formula; symmetry; method; modulus of rigidity [GPa]; E [GPa]
Si3SbAs2; C2/m; r2SCAN+D4; 20; 49
TcAu7HgSb7F48; P1; r2SCAN+rVV10; 7; 20